First-principles data

DFT-HSE06 run on rhombohedral Ag4CoIr3Te8 [R-3m, No. 166] finished: hole effective mass (harmonic mean over directions) = 0.538 m₀
rSCAN run on BeZn4Te5 [I-4] (remark: doubtful: it includes the strain energy of another functional's geometry) finished: formation energy per atom = -0.54 eV atom⁻¹
DFT-r2SCAN run on Ag2InSnTe4 [I-42m] finished: DOS near E_F (about ±0.4 eV) = 0.267 states/eV per atom
PBEsol+D3(BJ) run on orthorhombic SrAu2SnS4 (100) [I222, No. 23], 9.7 Å thick (remark: doubtful: it includes the strain energy of another functional's geometry) finished: surface energy σ = 0.90 J/m²
r2SCAN+rVV10 run on L12 PtNi3 [Pm-3m, No. 221], Rh_Ni center, sublattice concentration 1/24 finished: DOS near E_F (about ±0.4 eV) = 1.121 states/eV per atom, spin polarization around the Fermi energy = -69.53 %, M_tot per cell = 23.01 μ_B, largest local magnetic moment (spin contribution) = 0.916 μ_B
PET-MAD-S 1.6 (machine-learned potential) run on cubic Ti6Ir7Al16 [Fm-3m, No. 225], Ga_Al center (13-fold site), sublattice concentration 1/16 finished: energy of substitution = 0.62 eV
DFT-HSE06 run on cubic Cs2CaMnF6 [Fm-3m, No. 225], neutral Ca_Cs center, 30-atom cell, μ_i = μ_i(pure element) (remark: doubtful: it includes the strain energy of another functional's geometry) finished: defect formation energy = 1.32 eV
r2SCAN+SOC run on Ca2Ag5Zn2 [P4/mmm], neutral Zn-on-Ca antisite (12-fold site), 36-atom cell, from the pure elements (remark: doubtful: it includes the strain energy of another functional's geometry) finished: defect formation energy = 0.67 eV
DFT-PBEsol run on monoclinic Sn2Si6C7Ge [Cm, No. 8], neutral Sn_Si center (site 4 of 6), calculated in a cell of 32 atoms finished: DOS near E_F (about ±0.4 eV) = 0.082 states/eV per atom
DFT-r2SCAN run on orthorhombic Ti3Mo13 [Amm2, No. 38], Hf_Ti center (next to 12 Mo and 2 Ti), sublattice concentration 1/6 finished: DOS near E_F (about ±0.4 eV) = 0.603 states/eV per atom
DFT-PBEsol run on triclinic InSeO3F (001) [P-1, No. 2], 13.0 Å thick finished: IP = 7.05 eV
GAM run on monoclinic SnWO5 [C2, No. 5], Bi_Sn center, sublattice concentration 1/4 (remark: doubtful) finished: M_tot per cell = 0.483 μ_B, largest local magnetic moment (spin contribution) = 0.120 μ_B